Computed values

rev-vdW-DF2 run on CH2CHCHCH2 on the (100) surface of rhodium finished: shortest bond from adsorbate C to surface Rh = 2.11 Å, longest C-C bond length within the adsorbate = 1.45 Å